DFT results

We ran RPBE//rev-vdW-DF2 on the reaction Sc(Me-amd)2* + H* → Sc(Me-amd)* + HMe-amd* on Sc/Si-terminated ScSi(010) (axes c < a < b) (HMe-amd: N,N'-dimethylacetamidine, Me-amd: N,N'-dimethylacetamidinate) (remark: this method puts whole depositions too far uphill) and found that its reaction energy relative to isolated adsorbed species, without coadsorbate interactions is 2.18 eV.